First-principles data

reaction of the HF2⁻ anion with Si(GeH3)2(OH)–GeH3 (model compound for SiGe) that cleaves the Si–Ge linkage in water, 3 extra explicit H2O, [etchant] = 1 M, associative pathway / PBE0-D3(BJ)/SMD//B3LYP-D4 (remark: this method missed its lab check; a structure keeps a stray imaginary mode) / relative Gibbs energy ΔG of INT2 (bond cleaved, incoming group bound to the central atom, 25 °C, separated reactants as zero): 49.1 kJ mol⁻¹
aqueous cleavage of the Si-Ge bond of Si(OSiH3)3-GeH3 (a cluster model of SiGe under its native oxide) by HF, 3 extra explicit H2O, [etchant] = 1 M, associative pathway / ωB97M-V/C-PCM//B3LYP-D4 (remark: this method missed its lab check; a structure keeps a stray imaginary mode) / relative Gibbs energy ΔG of INT2 (bond cleaved, incoming group bound to the central atom, 25 °C, separated reactants as zero): 45.9 kJ mol⁻¹
Si–O bond cleavage in Si(OSiH3)2Cl-OSiH3 (a cluster model of SiO2) by HF in aqueous solution, 3 extra explicit H2O, [etchant] = 1 M, associative pathway / LC-ωPBE-D3(BJ)/SMD//B3LYP-D4 (remark: this method missed its lab check; a structure keeps a stray imaginary mode) / relative Gibbs energy of the adduct INT2 (25 °C, separated reactants as zero): 45.7 kJ mol⁻¹